Computed values

[r²SCAN+rVV10//rev-vdW-DF2] loss of one H atom from adsorbed NH3 to the Ru(10-11) surface, leaving NH2* and H* (remark: not checked against measurements): reaction energy relative to isolated adsorbed species, without coadsorbate interactions = -0.56 eV